Calculated properties

At the r2SCAN level, a (101)-oriented Na$_{2}$BiNbO$_{6}$ surface (#14) shows a surface energy γ of 0.8 J m-2. At the r2SCAN level, the (110) surface of FeGa (P4/mmm) shows a surface energy γ of 1.4 J m-2. According to r2SCAN, a (210)-oriented Sc$_{3}$AlB surface (#221) has a surface energy γ of 1.5 J m-2. According to r2SCAN, the (001) surface of RbSrSb (P4/nmm) has a surface energy γ of 0.2 J m-2. At the r²SCAN+rVV10 level, a (10-1)-oriented NaLiMgSiS$_{4}$ surface (#7) shows a surface energy γ of 0.6 J m-2. According to r²SCAN+D4, a (001) slab of (BF$_{3}$)(CF$_{4}$)$_{2}$(SeF$_{4}$) (#1) has a surface energy γ of 0.1 J m-2. At the r²SCAN+U level, the (001) surface of CaSmFeO4 (Aem2) (remark: may be polar) shows a surface energy γ of 1.3 J m-2. At the r2SCAN level, a (110)-oriented MgZnTiGeN$_{4}$ surface (#82) shows a surface energy γ of 1.9 J m-2.